Calculated properties

[CCSD(T)//ωB97X-D3(BJ)] the gas-phase ion-pair formation e⁻ + Cu(PF3) → Cu⁺ + PF3⁻ + e⁻ (remark: not checked against measurements): 0 K thermochemical threshold energy = 8.55 eV
[PBEsol on HSE06+D3(BJ) geometries] amorphous Al2O3 on monolayer MoS2, O dangling bond (backed by two Al) with added H (charge 0; 1.7 Å into the amorphous Al2O3 from the interface; nearest its centre are H at 0.5 Å, O at 0.5 Å and Al at 2.2 Å) in a stack (remark: atoms' shifts narrowly missed their lab check; one small model of the interface; includes a wider rearrangement of the stack): initial-state shift in the 1s binding energy of one oxygen atom caused by the defect centered 0.5 Å away = -0.25 eV, defect-induced chemical shift of the aluminum 2p binding energy (initial state, one atom, lower-valued of 2 environments at 2.2 Å from the defect centre) = -0.50 eV, initial-state Al 2p core-level shift (CLS) in binding energy due to the defect for a single atom at 2.2 Å from its centre (higher in value of 2 inequivalent sites there) = 0.20 eV, initial-state shift in the 1s binding energy of one oxygen atom caused by the defect centered 2.7 Å away = 0.12 eV, initial-state shift in the 1s binding energy of one oxygen atom caused by the defect centered 2.8 Å away = 0.80 eV, initial-state shift in the 1s binding energy of one oxygen atom caused by the defect centered 3.0 Å away = 0.03 eV
[r2SCAN-D4//ωB97X-D3(BJ)] the gas-phase reaction Ru(C2H5)Cp(CO)2 + Si(OH)(OSiH3)3 → RuCp(OH)(CO)2 + Si(OSiH3)3(CH2CH3), second reactant: a molecular model of a lone silanol; surface modeled: silica (remark: not checked against measurements): H(TS) − H(separated reactants) at 298 K on the singlet (S = 0) surface = 228.9 kJ mol⁻¹
[RPBE//rev-vdW-DF2] Al(N(CH3)2) adsorbed on Al-terminated θ-CuAl2(001) (remark: the same calculation in rev-vdW-DF2 missed its lab check): E_f (vs. Al(s), CH4(g), NH3(g), H2(g)) = 1.97 eV
[r2SCAN+rVV10] HF on GaN(10-10) with OH on all top Ga sites and H on all top N sites, one per site, coverage 1.01 per nm², intact (remark: not checked against measurements): E_ads (negative for stable adsorption) = -0.86 eV
[DFT-r2SCAN] cubic copper [No. 225], suspended (100)-oriented film, 0.72 nm in thickness,, 4 atomic layers, with 7.8 Cl atoms/nm² adsorbed in an ordered layer on the top face, 300 K, current along [011], by projection on atomic spheres: proportion of the total ballistic conductance G_bal in the chlorine adlayer = 3.6 %, relative contribution of atomic layer 1 from the top to the ballistic conductance = 22.1 %, relative contribution of atomic layer 2 from the top to the ballistic conductance = 24.5 %, relative contribution of atomic layer 3 from the top to the ballistic conductance = 25.5 %, relative contribution of atomic layer 4 from the top to the ballistic conductance = 24.3 %
[DFT-HSE06] Al_Se in free-standing monolayer 2H-WSe2 (remark: a charge is only barely stable): most positive stable charge state = 1 e, minimum stable charge state = -1 e
[r2SCAN ΔSCF] amorphous InGaZnO4 of low density (5.24 g/cm³), In atom (neighbours O at 2.11, 2.12, 2.12, 2.14 and 2.29 Å; nearest metal Zn at 2.93 Å), defect-free, quenched sample 1 (remark: not checked against measurements; a learned potential made the glass): In 3d chemical shift in binding energy, referenced to the average of all In sites in the defect-free film = -0.03 eV
[r2SCAN+rVV10] GaS monolayer, free-standing, with one top-side S point vacancy and one Ni atom, where it lands from below: QB(Ni) = 0.16 e, atomic moment of nickel by Hirshfeld analysis = 0.00 Bohr magnetons, total magnetic moment = 0 Bohr magnetons, shortest Ni–S distance d_min = 2.20 Å, shortest Ni–Ga distance d_min = 2.33 Å
[ωB97M-V//ωB97X-D3(BJ)] gaseous SiCl2(OH), name: dichloro(hydroxo)silicon: Si 3s contribution to the orbital occupied by the extra electron at the optimized anion geometry = 33 %, Si 3p contribution to the orbital occupied by the extra electron at the optimized anion geometry = 32 %, Cl 3p contribution to the orbital occupied by the extra electron at the optimized anion geometry = 27 %, rms radius of the anion orbital holding the extra electron after geometry relaxation = 1.9 Å
[transition-state theory on optB88-vdW//r2SCAN+rVV10] methylated amorphous SiO2 (a model of SiOCH), with 2.8 Si-CH3 and 1.4 OH per nm², carrying the product of O-H* + Ru(C6H6)(chd) → O-Ru(C6H6)(chd·H)*, reaction Ru(C6H6)(chd·H)* + H2 → RuH(C6H6)* + chd·H2, 1.45 nm² cell, gas at 10 Pa (remark: not checked against measurements; a lower path may exist; an unconfirmed saddle; one patch of a glass that a learned potential made; the saddle may be that of another motion; the slab may have a lower form; with estimated vibrations): base-10 logarithm of the unimolecular rate constant from the adsorbed state in s⁻¹ at 250 °C = -1.6
[DFT-r2SCAN] the Σ13 (320)[001] symmetric tilt grain boundary in bcc Nb (remark: not checked against measurements): work of separation into two free surfaces = 3.75 J m⁻²
[CCSD(T)//ωB97X-D3(BJ)] gas-phase dissociative ionization e⁻ + AlMePh → AlMe⁺ + Ph + 2 e⁻ (remark: not checked against measurements): 0 K thermochemical threshold energy = 10.17 eV
[rev-vdW-DF2] MoNI2(ads) on β-Mo2N(001) (Mo/N-term.) (remark: this method missed its lab check; some starts fell apart, so it may be short-lived): E_f (vs. Mo(s), HI(g), NH3(g), H2(g)) = -3.60 eV
[ωB97M-V//ωB97X-D3(BJ)] gaseous Mo(HCOO)Cl3: ground-state multiplicity = 3
[DFT-r2SCAN] antipolar Pbca phase of Hf0.5Zr0.5O2 with Ga substituted on 6.25% of the cation sites and 1.56% of the O sites vacant for charge compensation, clamped to the polar phase's (111) plane at -3% biaxial strain, in its own lowest orientation, one quasi-random Hf15Zr15Ga2O63 cell (remark: not checked against measurements): short lattice constant of the pseudocubic cell = 4.961 Å, middle pseudocubic lattice parameter = 5.037 Å, length of the longest pseudocubic cell edge = 5.188 Å
[harmonic transition-state theory on optB88-vdW//rev-vdW-DF2] CHC* → C2* + H* on Ru(0001) (remark: the same calculation in rev-vdW-DF2 missed its lab check on barriers): 200 °C forward rate constant, log10(k/s⁻¹) = 0.2, 300 °C forward rate constant, log10(k/s⁻¹) = 2.6, 400 °C forward rate constant, log10(k/s⁻¹) = 4.2, log₁₀(k_−1/s⁻¹), reverse step, per site with θ = 1 for each reacting adsorbate, T = 300 °C = 6.3
[optB88-vdW//rev-vdW-DF2] CHCHCHCHCHC adsorbed on Al-terminated γ-TiAl(110) (remark: the same calculation in rev-vdW-DF2 missed its lab check): formation energy ΔEf with respect to gaseous CH4 and H2 = 6.21 eV
[r2SCAN with semicore states] amorphous In-Ga-Zn-O (In:Ga:Zn = 1:1:4), Zn atom (bonded to 4 O at 1.94 to 2.05 Å), defect-free, quenched sample 3 (remark: such values missed their lab check; a learned potential made the glass): zinc-67 quadrupolar coupling C_Q = -20.9 MHz
[DFT-r2SCAN] oxygen vacancy in amorphous gallium–zinc oxide (Ga:Zn atomic ratio 1:5) (remark: a learned potential made the glass; probably too shallow; leaves out levels buried in the valence band): standard deviation over sites of the occupied Kohn-Sham defect level, charge 0 = 0.28 eV
[PBEsol (partly with r2SCAN force constants) + T-matrix and Boltzmann transport] monoclinic hafnium dioxide, titanium replacing hafnium (TiHf), neutral, averaged over directions (remark: the same calculation in r2SCAN missed its lab check; the host's anharmonic force constants fit less well than usual): κph (T = 300 K, n_def = 1 × 10¹⁷ cm⁻³) = 13.1 W/mK, kL (300 K, defect conc. 1e18 cm⁻³) = 13.1 W/mK, κ_lat(300 K) at a defect concentration of 1×10¹⁹ cm⁻³ = 13.0 W/mK, phonon thermal conductivity at room temperature and a defect density of 1 × 10²⁰ cm⁻³ = 12.3 W/mK, lattice thermal conductivity at room temperature for a defect concentration of 1 × 10²¹ cm⁻³ = 8.66 W/mK
[rev-vdW-DF2//r2SCAN+rVV10] clean W(110), reaction Hf(NMe2)4 → C8H23HfN4* + H* (by C-H scission; Hf(NMe2)4 = tetrakis(dimethylamido)hafnium) at a full inhibitor layer of C6H6 (bound by C6H6 → C6H5* + ½ H2; 2.7 per nm²), 1.48 nm² cell (remark: not checked against measurements; a product has no bond to the surface, and might desorb): E(adsorbed products) − E(separated reactants) = 0.30 eV
[ωB97M-V/SMD//B3LYP-D4] the aqueous cleavage of the Si-Si bond of SiH(OH)2-SiH3 (a cluster model of silicon) by HF2⁻, 3 further explicit waters, etchant at 1 mol/L, associative path (remark: this method missed its lab check): ΔG(separated reactants → product complex) at 25 °C = -114.6 kJ mol⁻¹
[transition-state theory on optB88-vdW//r2SCAN+rVV10] clean Mo(110), reaction Mo(NtBu)2(NMe2)2 → Mo(NtBu)(NMe2)2* + NtBu* (Mo(NtBu)2(NMe2)2 = bis(tert-butylimido)bis(dimethylamido)molybdenum) at a full inhibitor layer of butanethiol (bound by BuSH → C4H9S* + ½ H2; 5.9 per nm²), less one molecule per cell,, 1.54 nm² cell, gas at 10 Pa (remark: not checked against measurements; a surface atom is drawn up, over an unknown barrier; from a constrained structure, not a true saddle; its electronic state is in doubt; with estimated vibrations): base-10 logarithm of the unimolecular rate constant from the adsorbed state in s⁻¹ at 250 °C = -50.9